Relaxed structures from a DFT study of these cases:
- an As vacancy with added 2 H near the interface of Al2O3 on As-terminated GaAs(001)
- an As vacancy near the interface of Al2O3 on As-terminated GaAs(001)

They can include metastable forms and reference structures, such as a clean host or a free molecule. Learned potentials proposed many of the starting structures, and made any amorphous part.

A periodic cell (Al56As55Ga48H6O78, net moment 1 μB), relaxed in r2SCAN:
243
Lattice="11.3358 0 0 0 11.3358 0 -0.0883 -0.3394 31.3893" pbc="T T T"
As 9.633 3.458 0.04
As 3.647 3.523 0.254
As 1.14 6.532 0.267
As 7.545 7.297 0.307
As 0.889 0.403 0.371
H 0.071 5.476 0.495
As 10.34 10.021 0.556
As 4.862 10.147 0.738
As 6.573 0.582 0.918
Ga 8.586 5.274 1.389
Ga 11.174 2.512 1.613
Ga 5.388 2.674 1.744
Ga 2.716 5.266 1.685
Ga 0.049 8.069 1.807
Ga 5.907 8.173 1.873
Ga 2.764 11.019 1.882
Ga 8.587 10.937 2.077
As 7.081 3.97 2.994
As 4.244 6.737 3.041
As 1.324 3.848 3.144
As 9.85 6.676 3.11
As 1.451 9.484 3.246
As 4.133 1.166 3.277
As 9.945 1.163 3.289
As 7.152 9.536 3.446
Ga 5.657 5.326 4.486
Ga 11.279 5.294 4.549
Ga 8.418 2.573 4.568
Ga 2.877 8.07 4.61
Ga 0.01 10.971 4.624
Ga 2.719 2.543 4.673
Ga 8.561 8.041 4.705
Ga 5.612 11.038 4.655
As 7.056 1.121 6.017
As 9.858 3.929 6.02
As 4.232 3.952 5.986
As 1.401 6.684 5.99
As 7.037 6.682 6.029
As 9.945 9.547 6.045
As 4.221 9.562 6.028
As 1.379 1.056 6.068
Ga 5.624 2.527 7.42
Ga 11.269 2.481 7.431
Ga 2.815 5.318 7.443
Ga 0.026 8.127 7.43
Ga 5.656 8.155 7.427
Ga 8.485 10.994 7.412
Ga 8.455 5.308 7.465
Ga 2.809 10.976 7.466
As 4.235 1.089 8.841
As 1.377 3.888 8.837
As 9.898 6.745 8.834
As 4.23 6.754 8.847
As 7.071 9.578 8.836
As 9.879 1.065 8.861
As 7.037 3.9 8.874
As 1.399 9.544 8.87
Ga 11.287 5.307 10.245
Ga 2.794 2.479 10.265
Ga 8.457 2.481 10.277
Ga 5.639 5.349 10.27
Ga 2.827 8.152 10.287
Ga 8.495 8.164 10.259
Ga 5.665 11.018 10.251
Ga 11.292 10.952 10.265
As 1.382 1.03 11.655
As 7.091 1.05 11.712
As 4.209 3.938 11.665
As 9.836 3.94 11.678
As 1.38 6.711 11.655
As 7.083 6.748 11.685
As 4.241 9.613 11.66
As 9.867 9.566 11.716
Ga 11.234 2.44 12.987
Ga 5.665 2.531 13.031
Ga 5.72 8.251 13.04
Ga 2.748 5.3 13.107
Ga 11.274 8.086 13.07
Ga 2.825 10.996 13.114
Ga 8.468 5.367 13.186
Ga 8.479 10.966 13.215
As 1.321 3.765 14.425
As 4.243 6.865 14.412
As 1.378 9.495 14.447
As 9.945 1.09 14.534
As 4.26 1.17 14.452
As 7.055 3.863 14.591
As 9.914 6.757 14.614
As 7.047 9.522 14.634
Ga 5.207 5.042 15.628
Ga 2.766 2.449 15.938
Ga 11.179 5.066 15.874
Ga 2.823 8.195 15.934
Ga 0.117 10.975 15.911
Ga 5.656 11.118 15.897
Ga 8.5 2.405 16.076
Ga 8.542 8.185 16.195
As 1.9 6.072 16.973
As 9.564 10.201 17.142
As 3.721 10.198 17.194
As 1.878 0.603 17.393
As 3.694 4.346 17.367
As 7.005 1.039 17.534
As 9.97 3.712 17.475
H 5.909 2.131 17.679
H 6.33 8.101 18.118
H 1.494 6.302 18.41
H 7.151 6.031 18.589
Al 8.577 5.237 18.738
Al 10.021 9.876 19.417
Al 6.422 7.442 19.567
Al 4.24 10.313 19.571
O 9.741 6.104 19.713
O 10.887 8.357 19.947
O 5.309 0.367 20.12
O 8.395 10.177 20.125
O 2.223 7.528 20.232
O 5.047 8.875 20.225
O 2.548 10.37 20.202
Al 7.243 0.152 20.326
O 2.72 2.011 20.309
O 8.215 4.317 20.283
O 5.093 6.33 20.289
Al 1.459 0.595 20.45
Al 1.175 9.098 20.404
O 0.04 10.68 20.433
O 5.469 3.306 20.489
O 8.225 1.622 20.614
Al 4.435 1.856 20.632
O 0.246 1.989 20.629
O 0.363 4.655 20.656
Al 3.947 7.612 20.698
O 7.759 7.754 20.71
O 2.847 4.706 20.783
Al 1.561 5.941 20.806
Al 7.216 3.082 20.911
Al 9.591 7.431 20.911
Al 1.538 3.296 20.967
Al 9.906 4.76 20.977
Al 4.606 4.82 21.127
Al 9.974 1.67 21.318
Al 7.854 9.225 21.804
O 9.712 3.263 22.138
O 9.587 8.91 22.139
O 7.192 10.912 22.142
O 9.753 6.077 22.191
O 1.05 9.069 22.182
O 1.746 0.636 22.316
O 4.404 1.677 22.401
O 3.745 7.734 22.438
Al 10.911 10.128 22.404
O 10.117 0.407 22.526
O 1.332 6.392 22.527
O 6.983 2.877 22.686
O 4.851 4.914 22.813
O 1.5 3.46 22.909
Al 3.364 0.363 23.035
Al 2.076 7.941 23.037
O 4.149 10.241 23.044
O 6.715 8.501 23.131
Al 4.972 8.789 23.208
Al 8.579 3.042 23.476
Al 1.353 1.824 23.611
Al 5.527 2.341 23.576
Al 1.33 5.08 23.716
Al 7.562 0.154 23.778
Al 9.554 5.929 23.908
O 11.216 10.339 24.202
O 8.625 1.523 24.285
O 6.04 0.813 24.436
O 8.522 4.504 24.401
O 2.751 1.125 24.521
Al 4.639 5.104 24.543
O 8.771 7.384 24.465
Al 10.065 0.41 24.58
O -0.033 1.815 24.644
O 2.751 5.63 24.619
O 8.693 10.387 24.598
O 11.115 5.371 24.659
O 2.096 8.548 24.694
Al 6.795 7.647 24.789
O 4.957 3.331 24.866
O 4.986 8.213 24.895
O 6.33 5.937 25.063
Al 9.147 8.863 25.367
Al 0.798 9.562 25.431
Al 3.578 8.908 25.765
Al 7.53 4.898 25.863
O 4.198 10.533 26.035
Al 5.598 0.255 26.07
Al 2.827 0.551 26.218
O 7.587 8.507 26.265
O 10.753 8.737 26.301
Al -0.01 1.993 26.435
Al 2.746 5.989 26.403
O 10.296 0.525 26.526
O 4.179 5.014 26.467
Al 10.834 5.12 26.48
O 1.779 10.478 26.477
O 9.021 5.638 26.633
Al 4.754 3.364 26.669
O 4.484 1.496 26.82
O 1.732 1.946 26.814
O 6.573 3.795 26.935
O 6.996 -0.022 26.971
O 10.61 3.478 26.992
O 1.14 5.599 26.986
O 3.195 7.653 26.958
Al 7.711 8.401 27.991
Al 11.125 8.677 28.116
Al 10.336 0.311 28.293
O 3.772 3.14 28.408
Al 8.852 5.667 28.414
O 7.425 6.734 28.492
Al 1.763 2.382 28.564
O 9.411 8.588 28.621
Al 6.957 0.121 28.685
Al 4.461 1.396 28.743
O 11.228 1.769 28.711
Al 6.822 3.563 28.717
O 10.56 5.515 28.725
O 1.06 7.619 28.682
O 0.175 10.326 28.705
Al 2.974 7.705 28.752
O 8.483 4.028 28.877
Al 1.055 5.739 28.919
O 5.149 -0.241 29.009
O 2.674 0.885 29.041
O 6.253 1.921 28.986
O 8.813 0.005 29.139
Al 10.561 3.541 29.07
O 2.928 5.89 29.054
O 1.083 3.897 29.166
O 7.117 9.521 29.249
O 4.849 7.785 29.289
O 5.674 4.853 29.377
O 2.953 9.426 29.367
Al 1.759 10.743 29.529
Al 3.921 4.482 29.612
Al 6.112 6.561 29.736
Al 4.763 9.541 29.74
Al 8.815 9.709 29.967
H 6.864 0.413 30.851

A periodic cell (Al56As55Ga48H6O78, charge -1), relaxed in r2SCAN:
243
Lattice="11.3358 0 0 0 11.3358 0 -0.0883 -0.3394 31.3893" pbc="T T T"
As 9.637 3.448 0.04
As 3.659 3.524 0.24
As 1.155 6.529 0.268
As 7.545 7.278 0.301
As 0.893 0.386 0.368
H 0.084 5.469 0.476
As 10.337 10.005 0.54
As 4.866 10.126 0.732
As 6.575 0.564 0.918
Ga 8.585 5.252 1.392
Ga 11.176 2.488 1.611
Ga 5.39 2.658 1.743
Ga 2.72 5.246 1.69
Ga 0.05 8.048 1.81
Ga 5.91 8.148 1.871
Ga 2.768 10.995 1.88
Ga 8.592 10.911 2.077
As 7.088 3.94 3.001
As 4.254 6.708 3.049
As 1.332 3.817 3.147
As 9.856 6.648 3.113
As 1.458 9.458 3.248
As 4.14 1.139 3.277
As 9.954 1.133 3.291
As 7.16 9.504 3.447
Ga 5.667 5.292 4.5
Ga 8.427 2.537 4.58
Ga 11.287 5.26 4.558
Ga 2.884 8.038 4.619
Ga 0.018 10.939 4.635
Ga 2.727 2.51 4.683
Ga 8.567 8.006 4.716
Ga 5.621 11.005 4.663
As 7.071 1.079 6.029
As 4.248 3.91 5.997
As 9.873 3.887 6.031
As 1.415 6.643 5.999
As 7.053 6.638 6.044
As 4.235 9.521 6.038
As 1.394 1.015 6.079
As 9.959 9.505 6.054
Ga 5.64 2.481 7.441
Ga 0.039 8.08 7.448
Ga 5.673 8.111 7.446
Ga 8.499 10.946 7.432
Ga 11.284 2.434 7.452
Ga 2.831 5.274 7.459
Ga 8.47 5.256 7.491
Ga 2.823 10.929 7.487
As 4.257 1.036 8.859
As 9.899 1.008 8.879
As 1.399 3.836 8.851
As 7.062 3.836 8.901
As 4.255 6.699 8.862
As 9.917 6.693 8.853
As 1.417 9.489 8.888
As 7.092 9.525 8.856
Ga 2.815 2.423 10.288
Ga 8.477 2.404 10.32
Ga -0.029 5.249 10.268
Ga 5.67 5.296 10.299
Ga 2.855 8.095 10.309
Ga 8.515 8.106 10.295
Ga 11.305 10.888 10.297
Ga 5.689 10.964 10.283
As 1.407 0.966 11.672
As 4.244 3.872 11.683
As 9.861 3.876 11.697
As 1.41 6.649 11.667
As 7.104 6.693 11.719
As 4.273 9.548 11.682
As 7.129 0.954 11.766
As 9.887 9.504 11.755
Ga 11.249 2.364 13.011
Ga 5.703 2.461 13.058
Ga 2.779 5.235 13.124
Ga -0.029 8.013 13.098
Ga 5.774 8.227 13.1
Ga 2.858 10.933 13.137
Ga 8.516 5.319 13.222
Ga 8.474 10.827 13.33
As 1.372 3.676 14.426
As 4.266 6.807 14.419
As 4.316 1.081 14.477
As 1.409 9.437 14.463
As 9.965 1.018 14.565
As 7.093 3.801 14.611
As 9.958 6.705 14.637
As 7.139 9.31 14.791
Ga 5.242 4.986 15.632
Ga 11.211 4.976 15.841
Ga 2.814 2.371 15.947
Ga 0.115 10.885 15.944
Ga 5.711 10.981 15.902
Ga 2.845 8.129 15.957
Ga 8.553 2.359 16.12
Ga 8.669 7.674 16.659
As 1.927 5.993 16.975
As 9.578 9.995 17.098
As 3.736 10.143 17.215
As 1.885 0.552 17.392
As 3.734 4.278 17.369
As 7.036 0.96 17.533
As 9.983 3.718 17.505
H 5.946 2.054 17.677
H 6.248 8.13 18.163
H 1.52 6.211 18.42
Al 8.585 5.459 18.562
H 6.997 5.958 18.765
Al 10.031 9.912 19.385
Al 6.435 7.39 19.564
Al 4.239 10.346 19.588
O 9.74 6.184 19.674
O 10.897 8.404 19.969
O 5.294 0.419 20.095
O 8.415 10.222 20.118
O 8.226 4.369 20.178
O 2.218 7.581 20.224
O 2.546 10.421 20.212
Al 7.246 0.197 20.256
O 2.707 2.061 20.288
O 5.056 6.373 20.317
O 5.033 8.946 20.312
Al 1.453 0.641 20.423
Al 1.177 9.149 20.402
O 0.035 10.727 20.424
O 5.456 3.356 20.462
O 8.217 1.669 20.581
Al 4.425 1.903 20.602
O 0.236 2.031 20.605
O 0.342 4.702 20.62
Al 3.935 7.667 20.707
O 7.755 7.793 20.701
Al 7.225 3.155 20.84
O 2.821 4.75 20.767
Al 1.537 5.992 20.769
Al 1.516 3.344 20.932
Al 9.867 4.808 20.884
Al 9.586 7.48 20.897
Al 4.578 4.851 21.113
Al 9.957 1.718 21.283
Al 7.845 9.277 21.766
O 9.692 3.313 22.094
O 9.734 6.105 22.148
O 9.572 8.953 22.142
O 7.174 10.957 22.104
O 1.046 9.124 22.182
O 1.734 0.681 22.296
O 4.389 1.72 22.376
Al 10.896 10.175 22.375
O 10.106 0.46 22.506
O 1.313 6.438 22.502
O 3.726 7.766 22.451
O 6.971 2.935 22.634
O 4.822 4.911 22.805
O 1.481 3.501 22.882
Al 3.352 0.41 23.014
Al 2.057 7.983 23.027
O 6.712 8.546 23.114
O 4.124 10.282 23.079
Al 4.968 8.835 23.173
Al 8.56 3.089 23.426
Al 5.519 2.402 23.533
Al 1.336 1.868 23.582
Al 7.543 0.201 23.735
Al 1.317 5.119 23.676
Al 9.541 5.96 23.859
O 8.604 1.573 24.249
O 11.19 10.381 24.183
O 6.025 0.863 24.406
O 8.514 4.539 24.38
O 8.765 7.41 24.446
Al 10.043 0.458 24.54
O 2.735 1.176 24.502
Al 4.622 5.131 24.53
O -0.046 1.858 24.622
O 11.1 5.401 24.623
O 2.729 5.66 24.603
O 8.669 10.437 24.577
O 2.078 8.585 24.691
Al 6.787 7.681 24.76
O 4.96 3.363 24.856
O 4.985 8.247 24.869
O 6.318 5.97 25.047
Al 9.138 8.906 25.326
Al 0.782 9.612 25.41
Al 3.58 8.93 25.732
Al 7.524 4.932 25.841
Al 5.578 0.287 26.033
O 4.172 10.564 26.026
Al 2.808 0.592 26.193
O 7.585 8.537 26.242
O 10.74 8.777 26.278
Al -0.02 2.029 26.406
Al 10.821 5.139 26.427
Al 2.723 6.016 26.382
O 10.276 0.572 26.509
O 4.156 5.039 26.451
O 1.736 10.545 26.463
O 9.021 5.66 26.628
Al 4.746 3.392 26.653
O 4.472 1.525 26.802
O 1.718 1.989 26.799
O 6.566 3.831 26.922
O 3.185 7.681 26.936
O 6.966 0.002 26.95
O 10.606 3.511 26.981
O 1.111 5.635 26.97
Al 7.71 8.421 27.966
Al 11.117 8.706 28.089
Al 10.328 0.345 28.27
O 3.768 3.165 28.395
Al 8.851 5.685 28.409
Al 1.746 2.404 28.55
O 7.422 6.756 28.478
O 9.407 8.608 28.601
Al 6.944 0.143 28.663
Al 4.451 1.419 28.725
O 11.22 1.797 28.712
Al 6.814 3.587 28.7
O 1.049 7.646 28.667
Al 2.966 7.727 28.73
O 0.16 10.354 28.691
O 10.546 5.533 28.769
O 8.475 4.047 28.874
Al 1.039 5.764 28.904
O 5.14 -0.216 29.011
O 2.662 0.909 29.024
O 6.247 1.943 28.968
O 2.915 5.913 29.035
O 8.804 0.03 29.116
Al 10.555 3.57 29.073
O 1.081 3.922 29.155
O 7.115 9.539 29.227
O 4.844 7.804 29.273
O 2.946 9.447 29.348
O 5.664 4.876 29.36
Al 1.749 10.764 29.508
Al 3.911 4.504 29.597
Al 6.109 6.581 29.721
Al 4.755 9.559 29.728
Al 8.815 9.735 29.941
H 6.871 0.392 30.852

A periodic cell (Al56As55Ga48H6O78, net moment 1 μB), relaxed in r2SCAN:
243
Lattice="11.3358 0 0 0 11.3358 0 -0.0883 -0.3394 31.3893" pbc="T T T"
As 9.634 3.468 0.047
As 3.646 3.525 0.268
As 1.129 6.528 0.269
As 7.55 7.308 0.312
As 0.882 0.404 0.38
H 0.063 5.473 0.516
As 10.335 10.023 0.556
As 4.866 10.154 0.738
As 6.575 0.588 0.92
Ga 8.589 5.282 1.396
Ga 11.173 2.519 1.621
Ga 2.715 5.271 1.69
Ga 5.39 2.676 1.753
Ga 0.048 8.07 1.808
Ga 5.908 8.18 1.875
Ga 2.766 11.021 1.884
Ga 8.587 10.941 2.079
As 7.083 3.973 2.998
As 4.247 6.741 3.043
As 9.852 6.68 3.117
As 1.326 3.851 3.151
As 1.452 9.484 3.246
As 4.135 1.166 3.281
As 9.947 1.163 3.292
As 7.154 9.539 3.45
Ga 5.659 5.328 4.488
Ga 8.42 2.575 4.571
Ga 11.282 5.296 4.554
Ga 2.88 8.072 4.611
Ga 0.013 10.971 4.626
Ga 2.722 2.544 4.677
Ga 8.562 8.044 4.71
Ga 5.615 11.039 4.658
As 7.061 1.122 6.019
As 9.862 3.929 6.022
As 4.237 3.952 5.988
As 1.406 6.684 5.992
As 7.04 6.682 6.032
As 9.95 9.548 6.048
As 4.224 9.561 6.03
As 1.383 1.055 6.07
Ga 5.63 2.526 7.421
Ga 11.273 2.48 7.432
Ga 2.82 5.318 7.444
Ga 0.032 8.127 7.432
Ga 5.659 8.154 7.429
Ga 8.49 10.994 7.413
Ga 8.459 5.306 7.467
Ga 2.813 10.975 7.467
As 4.241 1.088 8.842
As 1.383 3.886 8.837
As 9.904 6.742 8.834
As 4.235 6.752 8.849
As 7.076 9.577 8.836
As 9.884 1.064 8.862
As 7.044 3.897 8.875
As 1.406 9.542 8.871
Ga 11.293 5.304 10.245
Ga 2.8 2.477 10.264
Ga 8.463 2.478 10.279
Ga 5.646 5.346 10.269
Ga 2.834 8.15 10.288
Ga 8.501 8.162 10.257
Ga 5.672 11.016 10.251
Ga 11.299 10.951 10.264
As 1.39 1.027 11.653
As 7.099 1.046 11.714
As 4.218 3.935 11.662
As 9.845 3.936 11.679
As 1.387 6.706 11.654
As 7.09 6.746 11.683
As 4.25 9.61 11.66
As 9.874 9.565 11.713
Ga 11.243 2.436 12.988
Ga 5.673 2.529 13.03
Ga 5.73 8.248 13.039
Ga 2.758 5.296 13.104
Ga 11.282 8.085 13.065
Ga 2.834 10.995 13.113
Ga 8.474 5.365 13.183
Ga 8.489 10.961 13.215
As 1.336 3.759 14.421
As 4.251 6.861 14.408
As 1.387 9.491 14.441
As 9.954 1.085 14.534
As 4.27 1.167 14.452
As 7.062 3.862 14.589
As 9.923 6.755 14.607
As 7.059 9.514 14.634
Ga 5.216 5.04 15.628
Ga 2.776 2.442 15.942
Ga 11.193 5.064 15.859
Ga 2.833 8.193 15.927
Ga 0.129 10.968 15.908
Ga 5.669 11.113 15.893
Ga 8.509 2.405 16.072
Ga 8.557 8.177 16.195
As 1.907 6.073 16.968
As 9.58 10.19 17.144
As 3.737 10.187 17.188
As 1.891 0.59 17.39
As 3.7 4.349 17.368
As 7.018 1.035 17.529
As 9.99 3.712 17.46
H 5.92 2.126 17.673
H 6.329 8.057 18.146
H 1.495 6.302 18.405
H 7.163 6.012 18.613
Al 8.603 5.234 18.726
Al 10.032 9.857 19.421
Al 6.434 7.41 19.601
Al 4.248 10.267 19.571
O 9.752 6.101 19.719
O 10.899 8.341 19.955
O 5.322 0.322 20.107
O 8.403 10.145 20.128
O 2.244 7.501 20.249
O 5.045 8.824 20.228
O 2.553 10.342 20.187
Al 7.258 0.121 20.331
O 2.73 1.993 20.279
O 8.25 4.287 20.253
Al 1.475 0.573 20.444
O 5.493 3.262 20.439
O 5.129 6.28 20.376
Al 1.189 9.078 20.406
O 0.05 10.663 20.438
O 8.255 1.589 20.596
Al 4.447 1.816 20.595
O 0.262 1.968 20.62
O 0.379 4.633 20.637
Al 3.963 7.564 20.734
O 7.764 7.733 20.745
O 2.866 4.687 20.801
Al 1.571 5.917 20.806
Al 7.247 3.05 20.863
Al 9.598 7.42 20.925
Al 1.549 3.271 20.958
Al 9.922 4.748 20.973
Al 4.623 4.738 21.13
Al 9.992 1.656 21.313
Al 7.856 9.211 21.835
O 9.739 3.253 22.128
O 7.198 10.902 22.14
O 9.764 6.06 22.197
O 9.595 8.898 22.152
O 1.062 9.05 22.183
O 1.775 0.627 22.306
O 4.405 1.693 22.365
Al 10.923 10.113 22.401
O 10.14 0.398 22.524
O 1.33 6.365 22.524
O 3.763 7.671 22.476
O 7.02 2.89 22.634
O 4.871 4.58 22.846
O 1.499 3.446 22.902
Al 3.404 0.382 23.04
Al 2.076 7.911 23.035
O 4.117 10.221 22.995
O 6.692 8.496 23.153
Al 4.95 8.789 23.244
Al 5.467 2.564 23.479
Al 8.589 3.051 23.454
Al 1.356 1.806 23.594
Al 1.321 5.059 23.717
Al 7.525 0.207 23.768
Al 9.55 5.933 23.916
O 11.209 10.322 24.205
O 8.639 1.536 24.268
O 6.018 0.921 24.384
O 8.506 4.508 24.389
O 2.754 1.134 24.516
O 8.761 7.388 24.471
Al 10.056 0.403 24.555
O -0.027 1.802 24.629
Al 4.618 5.068 24.58
O 2.769 5.603 24.602
O 8.665 10.406 24.582
O 11.113 5.366 24.667
O 2.068 8.483 24.692
Al 6.755 7.662 24.815
O 4.946 3.325 24.945
O 4.949 8.239 24.932
O 6.3 5.933 25.033
Al 9.128 8.881 25.354
Al 0.789 9.52 25.418
Al 3.515 8.987 25.8
Al 7.512 4.897 25.851
Al 5.618 0.351 26.02
O 4.253 10.586 25.984
Al 2.86 0.545 26.204
O 7.577 8.517 26.271
O 10.738 8.74 26.306
Al -0.01 1.987 26.409
Al 2.747 6.028 26.388
O 1.898 10.368 26.418
O 10.312 0.514 26.521
O 4.169 5.043 26.496
Al 10.835 5.123 26.498
O 9.005 5.627 26.622
Al 4.739 3.387 26.724
O 4.474 1.517 26.845
O 1.719 1.885 26.829
O 7.002 0.052 26.944
O 10.624 3.469 26.984
O 6.567 3.825 26.963
O 1.152 5.61 26.977
O 3.185 7.68 26.972
Al 7.714 8.401 27.996
Al 11.123 8.68 28.12
Al 10.34 0.314 28.29
O 3.764 3.153 28.428
Al 8.847 5.663 28.4
O 7.427 6.735 28.496
Al 1.744 2.368 28.575
O 9.411 8.597 28.629
Al 6.954 0.137 28.66
O 11.218 1.77 28.738
Al 6.826 3.571 28.737
O 10.563 5.519 28.68
O 1.055 7.622 28.692
O 0.199 10.336 28.68
Al 4.457 1.4 28.753
Al 2.975 7.71 28.764
O 8.493 4.027 28.885
Al 1.06 5.742 28.913
O 5.152 -0.236 29.003
O 6.249 1.932 29
O 8.812 0.01 29.129
O 2.674 0.889 29.07
Al 10.556 3.537 29.073
O 2.925 5.9 29.083
O 1.077 3.898 29.158
O 7.112 9.531 29.235
O 4.854 7.79 29.295
O 5.674 4.858 29.399
O 2.958 9.43 29.379
Al 3.917 4.491 29.634
Al 1.762 10.744 29.554
Al 6.114 6.568 29.744
Al 4.774 9.547 29.739
Al 8.805 9.721 29.967
H 6.863 0.419 30.854

A periodic cell (Al56As55Ga48H6O78, charge -2, net moment 1 μB), relaxed in r2SCAN:
243
Lattice="11.3358 0 0 0 11.3358 0 -0.0883 -0.3394 31.3893" pbc="T T T"
As 9.666 3.432 0.041
As 3.679 3.536 0.258
As 1.122 6.524 0.262
As 7.522 7.209 0.31
As 1.117 0.502 0.408
H 0.062 5.462 0.502
As 10.271 10.035 0.491
As 4.921 10.126 0.72
As 6.605 0.578 0.916
Ga 8.584 5.217 1.393
Ga 11.26 2.456 1.56
Ga 5.418 2.656 1.747
Ga 2.72 5.265 1.685
Ga 11.317 8.114 1.731
Ga 5.927 8.144 1.868
Ga 2.871 11.046 1.875
Ga 8.601 10.885 2.042
As 7.11 3.926 3.021
As 1.348 3.821 3.143
As 9.874 6.65 3.095
As 4.259 6.716 3.052
As 1.481 9.474 3.183
As 4.21 1.148 3.316
As 9.977 1.125 3.252
As 7.172 9.502 3.449
Ga 5.68 5.297 4.492
Ga 11.302 5.269 4.541
Ga 8.47 2.515 4.567
Ga 2.872 8.06 4.59
Ga 0.048 10.938 4.586
Ga 2.751 2.515 4.675
Ga 8.589 8.004 4.698
Ga 5.661 10.999 4.684
As 7.112 1.075 6.041
As 4.268 3.913 6.001
As 9.895 3.888 6.025
As 1.43 6.649 5.993
As 7.072 6.642 6.04
As 4.242 9.52 6.035
As 9.988 9.51 6.036
As 1.41 1.013 6.064
Ga 11.305 2.433 7.437
Ga 5.665 2.479 7.433
Ga 2.849 5.281 7.45
Ga 0.055 8.084 7.435
Ga 5.685 8.112 7.435
Ga 8.534 10.94 7.427
Ga 8.488 5.255 7.479
Ga 2.836 10.932 7.475
As 1.417 3.837 8.847
As 9.933 6.694 8.849
As 4.275 1.036 8.856
As 9.926 1.008 8.881
As 7.082 3.837 8.901
As 4.273 6.702 8.864
As 1.433 9.491 8.886
As 7.112 9.524 8.852
Ga 2.833 2.425 10.28
Ga 8.498 2.403 10.314
Ga -0.013 5.248 10.26
Ga 5.688 5.296 10.294
Ga 2.87 8.098 10.303
Ga 8.53 8.105 10.288
Ga -0.011 10.889 10.295
Ga 5.708 10.963 10.274
As 1.427 0.968 11.674
As 4.261 3.872 11.682
As 9.879 3.875 11.699
As 1.425 6.649 11.666
As 7.121 6.692 11.721
As 4.291 9.549 11.682
As 7.146 0.955 11.765
As 9.902 9.504 11.753
Ga 11.267 2.362 13.012
Ga 5.719 2.46 13.055
Ga 2.795 5.234 13.118
Ga -0.017 8.012 13.094
Ga 5.791 8.226 13.098
Ga 2.875 10.934 13.134
Ga 8.533 5.318 13.22
Ga 8.491 10.828 13.325
As 1.39 3.678 14.428
As 4.282 6.805 14.42
As 4.333 1.082 14.479
As 1.421 9.437 14.46
As 9.979 1.017 14.569
As 7.107 3.801 14.613
As 9.97 6.708 14.64
As 7.154 9.312 14.792
Ga 5.26 4.99 15.637
Ga 11.225 4.979 15.837
Ga 2.828 2.369 15.948
Ga 0.128 10.882 15.945
Ga 5.726 10.981 15.904
Ga 2.859 8.13 15.951
Ga 8.567 2.361 16.122
Ga 8.662 7.675 16.655
As 1.941 5.997 16.976
As 9.599 9.985 17.11
As 3.75 10.136 17.214
As 1.902 0.544 17.391
As 3.747 4.282 17.372
As 7.05 0.957 17.537
As 9.998 3.725 17.503
H 5.957 2.05 17.679
H 6.252 8.09 18.189
H 1.536 6.218 18.421
Al 8.593 5.457 18.571
H 7.002 5.954 18.799
Al 10.033 9.896 19.401
Al 6.425 7.38 19.609
Al 4.235 10.303 19.593
O 9.734 6.183 19.697
O 10.896 8.388 19.991
O 5.293 0.376 20.091
O 8.414 10.193 20.127
O 8.247 4.345 20.158
O 2.541 10.394 20.208
Al 7.253 0.171 20.27
O 2.703 2.044 20.272
O 2.224 7.554 20.254
O 5.022 8.889 20.302
Al 1.457 0.62 20.443
O 5.468 3.314 20.421
O 5.076 6.326 20.413
Al 1.177 9.131 20.418
O 0.038 10.711 20.438
O 8.235 1.642 20.573
Al 4.424 1.865 20.576
O 0.239 2.011 20.611
O 0.345 4.682 20.616
O 7.742 7.78 20.748
Al 7.245 3.128 20.808
O 2.826 4.728 20.799
Al 1.535 5.967 20.789
Al 3.936 7.622 20.756
Al 1.512 3.319 20.948
Al 9.871 4.8 20.898
Al 9.578 7.473 20.927
Al 4.582 4.773 21.12
Al 9.964 1.705 21.295
Al 7.831 9.267 21.812
O 9.706 3.305 22.095
O 7.17 10.954 22.107
O 9.733 6.093 22.171
O 9.566 8.944 22.163
O 1.042 9.105 22.196
O 1.749 0.682 22.307
O 4.378 1.749 22.348
Al 10.893 10.16 22.394
O 10.118 0.449 22.514
O 1.298 6.41 22.515
O 3.727 7.717 22.498
O 6.998 2.959 22.591
O 4.835 4.599 22.84
O 1.461 3.49 22.898
Al 3.382 0.445 23.037
Al 2.041 7.952 23.043
O 4.081 10.277 23.017
O 6.665 8.553 23.147
Al 4.922 8.846 23.235
Al 5.44 2.649 23.439
Al 8.56 3.104 23.421
Al 1.323 1.852 23.6
Al 7.494 0.258 23.734
Al 1.291 5.103 23.708
Al 9.529 5.975 23.891
O 8.607 1.589 24.241
O 11.166 10.359 24.205
O 5.991 0.974 24.353
O 8.484 4.554 24.371
Al 10.018 0.449 24.549
O 2.732 1.19 24.515
O 8.748 7.429 24.458
O -0.06 1.835 24.636
Al 4.589 5.112 24.575
O 2.741 5.644 24.595
O 8.627 10.456 24.567
O 11.087 5.411 24.657
O 2.028 8.517 24.701
Al 6.724 7.713 24.8
O 4.936 3.373 24.933
O 4.921 8.292 24.926
O 6.276 5.98 25.015
Al 9.106 8.93 25.337
Al 0.753 9.565 25.42
Al 7.496 4.946 25.835
Al 3.482 9.039 25.797
Al 5.596 0.403 25.989
O 4.229 10.636 25.983
Al 2.836 0.598 26.207
O 7.549 8.556 26.248
O 10.709 8.787 26.311
Al -0.048 2.013 26.426
Al 2.721 6.07 26.387
O 1.876 10.416 26.4
O 10.276 0.536 26.523
O 4.149 5.088 26.481
Al 10.811 5.161 26.492
O 8.984 5.668 26.618
Al 4.726 3.433 26.712
O 4.465 1.571 26.824
O 1.692 1.945 26.801
O 6.976 0.098 26.917
O 6.558 3.866 26.94
O 10.589 3.508 26.972
O 1.126 5.649 26.971
O 3.162 7.723 26.966
Al 7.682 8.415 27.97
Al 11.092 8.718 28.14
Al 10.311 0.322 28.301
O 3.736 3.191 28.41
Al 8.829 5.696 28.4
Al 1.738 2.404 28.549
O 7.397 6.752 28.479
Al 6.934 0.174 28.633
O 9.367 8.623 28.61
Al 4.445 1.438 28.732
O 11.192 1.795 28.701
Al 6.817 3.604 28.713
O 10.544 5.551 28.678
O 1.035 7.658 28.695
O 0.196 10.37 28.694
Al 2.963 7.745 28.763
O 8.48 4.057 28.881
Al 1.04 5.774 28.924
O 5.143 -0.19 29.001
O 2.672 0.911 28.975
O 6.238 1.969 28.972
O 8.766 0.002 29.111
Al 10.535 3.56 29.071
O 1.056 3.922 29.141
O 2.907 5.927 29.063
O 7.031 9.53 29.194
O 4.839 7.794 29.283
O 5.651 4.872 29.35
O 2.975 9.464 29.366
Al 3.902 4.52 29.627
Al 1.783 10.787 29.562
Al 6.09 6.569 29.739
Al 4.816 9.562 29.711
Al 8.716 9.707 29.991
H 6.904 0.421 30.852
